Y₄Fe₄B₃C (I4mm) by LDA (remark: doubtful: it includes the strain energy of another functional's geometry) => energy of mixing from YFeB and YFeC in the P4/nmm structure 12.82 meV/atom